First-principles data

At the DFT-HSE06 level, MoPt2 in Fd-3m (remark: doubtful: it includes the strain energy of another functional's geometry) shows a heat of formation of 0.19 eV atom⁻¹.
At the DFT-PBEsol level, SrOs₂O₆ in P3̄1m shows a heat of formation of -1.52 eV atom⁻¹.
According to rMS-RPBEl, Al₄CS₄ in Cmc2₁ has a heat of formation of -0.77 eV atom⁻¹.
According to OFR2, BaPtH₄ in Immm has a heat of formation of -0.60 eV atom⁻¹.
At the DFT-HSE06 level, Pt3In in Cmmm (remark: doubtful: it includes the strain energy of another functional's geometry) shows a heat of formation of -0.43 eV atom⁻¹.
According to SevenNet-0 (machine-learned potential), Zn4HgO5 in I4/m has a heat of formation of -1.05 eV atom⁻¹.
At the DFT-PBEsol level, MoPt in Amm2 shows a heat of formation of -0.29 eV atom⁻¹.
According to optB88-vdW, TaNiGa in F4̄3m has a heat of formation of -0.34 eV atom⁻¹.
At the PET-OMat-S (machine-learned potential) level, NaBe₄P₃ in R3̄m shows a heat of formation of -0.36 eV atom⁻¹.
At the SevenNet-0 (machine-learned potential) level, Y₇InO₁₂ in Pm shows a heat of formation of -3.20 eV atom⁻¹.
According to r2SCAN+rVV10, W₂CrS₄Se₂ in P3m1 has a heat of formation of -0.80 eV atom⁻¹.
At the DFT (LDA) level, CrCdGaF₆ in P312 (remark: doubtful: it relaxed to a cell whose proportions differ from the given one's by over 8%) shows a heat of formation of -2.33 eV atom⁻¹.
At the DFT-PBEsol level, RbNaCdO₂ in C2/m shows a heat of formation of -1.16 eV atom⁻¹.
According to RPA@r2SCAN, KLiCdO₂ in P3m1 has a heat of formation of -1.50 eV atom⁻¹.
At the DFT-r2SCAN level, PrAuSi in P6₃mc shows a heat of formation of -0.98 eV atom⁻¹.
At the PBEsol+D3(BJ) level, GaSeCl in P2₁/m shows a heat of formation of -0.83 eV atom⁻¹.